Computed values

[r2SCAN+rVV10] Ba2Zn2As3 (C2/m): electron mass (along b) = 0.23 m_e, electron mass (at 6° from the normal to the ab plane) = 0.51 m_e, electron mass (at 6° from a) = 1.3 m_e